First-principles data

[HSE06] 4H-SiC (P6_3mc), fluorine in an interstitial position complexed with scandium on the silicon site, lowest formation energy configuration for each q (remark: not checked against measurements): relaxation volume ΔV_rel of the -2 charge state, Fermi energy at the valence band edge = 17.9 Å³, trace of the relaxation volume tensor for q = -2, EF at the CBM = 17.1 Å³, biaxial strain coefficient of the formation energy ((001) plane, tensile strain positive) in charge state -2, Fermi energy at the valence-band maximum = -480 meV/%, strain derivative of the defect formation energy for uniaxial stress along [100] (tensile strain positive), charge state -2, EF at the VBM, minimum over defect orientations = -235 meV/%, upper limit over orientations of the formation energy vs. tensile strain slope, uniaxial stress along [100], charge -2, Fermi energy at the valence band edge = -167 meV/%
[r2SCAN] monoclinic HfO2 (P21/c), Nb on Hf's site next to Sr on Hf's site, in its lowest form at each charge (remark: not checked against measurements): relaxation volume ΔV_rel of the -1 charge state, Fermi energy at the valence band edge = 10.2 Å³, trace of the relaxation volume tensor for q = -1, EF at the CBM = 9.3 Å³, biaxial strain coefficient of the formation energy ((001) plane, tensile strain positive) in charge state -1, Fermi energy at the valence-band maximum = -234 meV/%, slope of defect formation energy vs. tensile strain, uniaxial stress along [100], charge -1, Fermi level at the valence band edge = -107 meV/%
[r2SCAN] GaN, osmium on the gallium site, lowest formation energy configuration for each q (remark: not checked against measurements): relaxation volume ΔV_rel of the +2 charge state, Fermi energy at the valence band edge = 5.6 Å³, trace of the relaxation volume tensor for q = +2, EF at the CBM = 17.1 Å³, biaxial strain coefficient of the formation energy ((001) plane, tensile strain positive) in charge state +2, Fermi energy at the valence-band maximum = -189 meV/%, strain derivative of the defect formation energy for uniaxial stress along [100] (tensile strain positive), charge state +2, EF at the VBM, minimum over defect orientations = -69 meV/%, upper limit over orientations of the formation energy vs. tensile strain slope, uniaxial stress along [100], charge +2, Fermi energy at the valence band edge = -61 meV/%